elementary step RhCl(CO)2* → Rh(CO)2* + Cl* on Si-covered Rh(211) with 3.7 preadsorbed Si atoms per nm², supercell area of 1.07 nm² / r2SCAN+rVV10//rev-vdW-DF2 (remark: the same calculation in rev-vdW-DF2 missed its lab check on clean surfaces' barriers; no saddle, as the path falls straight to the products; the slab's lower magnetic state isn't used; the top lies below the separated reactants or products) / top of the proposed energy profile, with the gas-phase reactant as the zero of energy: -5.16 eV
breakup of surface-bound Ir(CH2CHCH2)3 into adsorbed Ir(CH2CHCH2)2 and CH2CHCH2 fragments on the (111) face of iridium already carrying 5.6 CO per square nanometer, supercell area of 1.61 nm² / r2SCAN+rVV10//rev-vdW-DF2 (remark: the same calculation in rev-vdW-DF2 missed its lab check on clean surfaces' barriers; the barrier may be too high, as the path starts above the reactants' lowest state; any barrier to entering the layer is left out; no saddle was found on the path) / top of the proposed energy profile, with the gas-phase reactant as the zero of energy: -1.06 eV
*N2O → *N2 + *O on N(CH3)2*-precovered Mo(110), 4.5 N(CH3)2* nm⁻², supercell area of 1.12 nm² / RPBE//rev-vdW-DF2 (remark: the barrier may be far too high, as the path may not begin at the reactant's lowest pose; the barrier may be far too high, as the top wasn't joined to the reactant; any barrier to entering the layer is left out; no saddle, as the path falls straight to the products) / top of the proposed energy profile, with the gas-phase reactant as the zero of energy: -0.47 eV
dissociation of adsorbed Al(CH3)2Cl into adsorbed Al(CH3)Cl and CH3 on Al-terminated Al3Ta(110) with 8.6 preadsorbed Cl atoms per nm², supercell area of 1.4 nm² / r2SCAN+rVV10//rev-vdW-DF2 (remark: the same calculation in rev-vdW-DF2 missed its lab check on clean surfaces' barriers; the layer has a lower arrangement that the search missed; the surface itself rearranges; may include a further rebuilding of the surface; no saddle, and the path may rise further) / top of the proposed energy profile, with the gas-phase reactant as the zero of energy: 0.52 eV
the reaction SiHCl3* → SiCl3* + H* on Si-terminated NiSi2(111) precovered with 5.2 CH2CHCH2 per nm², 1.15 nm² cell / RPBE//rev-vdW-DF2 (remark: the layer has a lower arrangement that the search missed; the surface itself rearranges; the search may have missed a lower arrangement of the layer; no saddle was found on the path) / top of the proposed energy profile, with the gas-phase reactant as the zero of energy: 1.65 eV
reaction Cu(P(CH3)3)(acac)* → Cu(P(CH3)3)* + acac* on Al-terminated θ-CuAl2(001) precovered with 2.7 CH3CH(CH2)CH3 per nm², 1.83 nm² cell, acac: acetylacetonate / r2SCAN+rVV10//rev-vdW-DF2 (remark: the same calculation in rev-vdW-DF2 missed its lab check on clean surfaces' barriers; the layer rearranges into a higher form than its reference, and a lower one may exist; the search may have missed a lower arrangement of the layer; no saddle, as the path falls straight to the products) / top of the proposed energy profile, with the gas-phase reactant as the zero of energy: -4.02 eV
Cl loss from SiHCl3* to give SiHCl2* and Cl* on the Si-terminated (112) facet of tetragonal-phase MoSi2 already carrying 19.4 Mo adatoms per nm², supercell area of 1.24 nm² / RPBE//rev-vdW-DF2 (remark: no saddle was found on the path; further bonds break past the saddle) / top of the proposed energy profile, with the gas-phase reactant as the zero of energy: 0.30 eV
reaction ScCp3* → Sc(cyclo[CCHCHCHCH])Cp2* + H* on Al/Sc-terminated Al3Sc(111) precovered with 10.3 Sc per nm², supercell area of 2.03 nm² / RPBE//rev-vdW-DF2 (remark: the barrier may be far too high, as the top wasn't joined to the reactant; no saddle, as the path falls straight to the products; further bonds break past the saddle) / top of the proposed energy profile, with the gas-phase reactant as the zero of energy: -0.74 eV
SiFI3* → SiFI2* + I* on the Ni/Si-terminated NiSi(010) surface (lattice parameters b < a < c) / r2SCAN+rVV10//rev-vdW-DF2 (remark: the same calculation in rev-vdW-DF2 missed its lab check; it probably has a faster way to split; no saddle, as the path falls straight to the products; a reactant or product has no intact minimum) / top of the proposed energy profile, with the gas-phase reactant as the zero of energy: -1.29 eV